[DFT (r2SCAN)] Co4Pt2Ni2AlSi3 [Fmm2, #42]: energy of formation = -0.27 eV/atom
[DFT (r2SCAN)] KTlSn2Br6 [R3, #146]: energy of formation = -1.20 eV/atom
[r2SCAN+SOC] HfW2NbSi4 [Pm, #6]: energy of formation = -0.34 eV/atom
[MACE-MPA-0 (machine-learned potential)] Cd7S5SeTe [R3m]: energy of formation = -0.46 eV/atom
[hybrid DFT (HSE06)] Sn5SSeTe3 [Cm, #8]: energy of formation = -0.30 eV/atom
[MS2] ZrCuAg2 [I4/mmm, #139]: energy of formation = 0.01 eV/atom
[DFT (r2SCAN)] CaAg5Mg [I-4m2]: energy of formation = -0.20 eV/atom
[PET-OMAD-S (machine-learned potential)] MgGePN [I2_12_12_1, #24]: energy of formation = -0.31 eV/atom
[vdW-DF2] Hg4STe3 [P3m1, #156]: energy of formation = 0.05 eV/atom
[DFT (r2SCAN)] TaMnRh2 [P4/mmm, #123] (remark: doubtful: it relaxed to a cell whose proportions differ from the given one's by over 8%): energy of formation = -0.54 eV/atom
[RPA@r2SCAN] AlSi [P2_1/m, #11]: energy of formation = 0.23 eV/atom
[hybrid DFT (HSE06)] SrPtAs [P-6m2, #187] (remark: doubtful: it includes the strain energy of another functional's geometry): energy of formation = -1.15 eV/atom
[DFT (PBEsol)] BaWP3 [C2/m]: energy of formation = -0.40 eV/atom
[DFT (r2SCAN)] HfSiSe4 [I4_1/amd, #141]: energy of formation = -0.84 eV/atom
[DFT (PBEsol)] VCoSi [P6_3mc, #186]: energy of formation = -0.58 eV/atom
[DFT (r2SCAN)] LaIr3Ni2 [P6/mmm, #191]: energy of formation = -0.45 eV/atom
[MS1] Sr2Ca2MgCdAs2Sb2 [Cm]: energy of formation = -1.00 eV/atom
[DFT (PBEsol)] Cs4Ca2MgZnAs4 [I-42m, #121]: energy of formation = -0.71 eV/atom
[hybrid DFT (HSE06)] AgGaTe2O8 [C2/m] (remark: doubtful: it relaxed to a cell whose proportions differ from the given one's by over 8%): energy of formation = -0.84 eV/atom
[hybrid DFT (HSE06)] YLaInSn [F-43m, #216]: energy of formation = -0.64 eV/atom
[r2SCAN+D3(BJ)] CaHfSi2O7 [C2]: energy of formation = -3.41 eV/atom
[hybrid DFT (HSE06)] IrRh2Pt [I-4m2, #119] (remark: doubtful: it includes the strain energy of another functional's geometry): energy of formation = 0.01 eV/atom
[DFT (PBEsol)] Ac4N2TeSeI2 [Cm]: energy of formation = -1.64 eV/atom
[SCAN] NbRuRhCu [Pmmm, #47]: energy of formation = -0.27 eV/atom